Compound; Case; Functional; Remark; Quadrupole coupling C_Q of ¹⁷O [MHz]
amorphous form of InGaZnO4; "O atom (bonded to 2 In, 1 Ga and 1 Zn; 2.96 Å from the defect) at an O vacancy holding two H (charge +2; as one H on metal and a hydroxyl; the missing O was bonded to 3 In; nearest metals In at 2.0 Å, In at 2.1 Å, In at 2.3 Å, Zn at 3.1 Å and In at 3.2 Å)"; LAK on r2SCAN geometries; "such values missed their lab check; a learned potential made the glass; the sign means little, as η is near 1"; -1.46